DFT results

## ZrTi2Si2Ge [Cmmm], at 15 GPa
PBE results
lattice constant a: 3.664 Å
lattice constant b: 4.270 Å
lattice constant c: 11.25 Å
density: 5.958 g/cm³
mean distance to the nearest neighbour: 2.580 Å

## Cs2CuNbSe4 [Fddd], at 1.5 GPa
HSEsol results
computed band gap: 2.50 eV

## InNaO [P4/mmm, tetragonal], under biaxial strain of +2.4% in the (001) plane, other dimensions fixed
WC results
computed band gap: 0.00 eV

## GaAlN₂ [R3m, rhombohedral], R3m ordered phase, 25% dissimilar pairs
PBE results
volume: 11.2 Å³ per atom

## Ti₃Hf₂C₂N₃ [R3m, rhombohedral], -2.4% equibiaxial strain in (0001)
r2SCAN results
computed band gap: 0.00 eV

## BaAlGe [P-6m2], +2.25% biaxial strain in the (0001) plane
PBE+D3(BJ) results
density of states within about 0.2 eV of the Fermi level: 0.546 states/eV per atom
mean Fermi velocity: 4.645 10⁵ m/s
energy relative to the unstrained cell: 9.918 meV/atom
mean in-plane stress, positive in tension: 2.406 GPa

## MgCdAlGa₃O₈ [R3m, rhombohedral]
SevenNet-l3i5 (machine-learned potential) results
volume: 11.1 Å³ per atom

## Li₂PdAu [Fm3̄m, cubic]
LDA results
density of states within about 0.2 eV of the Fermi level: 0.213 states/eV per atom
mean Fermi velocity: 10.95 10⁵ m/s